Simulation summary

* the fcc Ir(111) / 7 atomic planes of hcp Ru(0001) / fcc Ir(111) junction, listed from the bottom up, strained by up to 0.4%, close-packed rows parallel, the two leads twinned: r2SCAN + Landauer transport (remark: this method missed its lab check on sharp joins of pure metals; an idealized interface) specific resistance 0.483 fΩ m², mean reflection coefficient for electrons 47.6 %, Landauer conductance per unit cross-sectional area 0.9838 ×10¹⁵ S/m²